According to r²SCAN, TiRhGe [Pnma] has a bare conduction-electron plasma energy E_p of 2.84 eV, a minimum unscreened plasma energy over polarizations of 2.37 eV, a ħω of the lowest plasmon of 19.57 eV, an α_s (opaque sample) of 44 %, a VLT (10 nm film) of 19 % and a hyperbolic bandwidth of 0.00 eV.